{"compound": "polar Pca2_1 Hf0.5Zr0.5O2(001) slab between the (110) faces of two iridium electrodes shorted together", "system": "8 cation layers, ordered cation arrangement, fcc iridium pseudomorphic to the film, single ferroelectric domain, abrupt junctions, P relative to centrosymmetric cubic fluorite", "method": "RPBE on r2SCAN+rVV10 geometries", "remark": "the same calculation in r2SCAN+rVV10 missed its lab check; includes any change in the interface's bonding", "ferroelectric modulation of the electron barrier height (polarisation away from minus towards the electrode) [eV]": -0.10}